DFT results

A 2D sheet of ReMoS₄ (-0.5% uniaxial strain in its plane, at right angles to a shortest lattice vector) was studied in DFT-PBE, where its in-plane strain perpendicular to the loading direction equals 0.076 %.
A 2D sheet of Sn₄ZrHfS₁₂ (+2% uniaxial strain along a shortest lattice vector) was studied in DFT-PBE, where its in-plane strain perpendicular to the loading direction equals -0.529 %.
Within DFT-PBE, a sheet of WMoSe3Te (-0.75% uniaxial strain in its plane, at right angles to a shortest lattice vector) is found to have an in-plane strain perpendicular to the loading direction of 0.151 %.
A sheet of WMoTe4 (+6% uniaxial strain along a shortest lattice vector) was studied in DFT-PBE, where its in-plane strain perpendicular to the loading direction equals -1.503 %.
A 2D sheet of NbTaS₂Se₂ (-2% uniaxial strain along a shortest lattice vector) was studied in DFT-PBEsol, where its in-plane strain perpendicular to the loading direction equals 0.381 %.
Within DFT-PBEsol, a 2D sheet of arsenic (As) (+2% uniaxial strain in its plane, at right angles to a shortest lattice vector) is found to have an in-plane strain perpendicular to the loading direction of -0.863 %.
A 2D sheet of SnGeBi₄Te₈ (+2% uniaxial strain in its plane, at right angles to a shortest lattice vector) was studied in DFT-PBEsol, where its in-plane strain perpendicular to the loading direction equals -0.484 %.
Within DFT-PBE, a 2D sheet of CdCaCl₄ (+1.5% uniaxial strain in its plane, at right angles to a shortest lattice vector) is found to have an in-plane strain perpendicular to the loading direction of -0.391 %.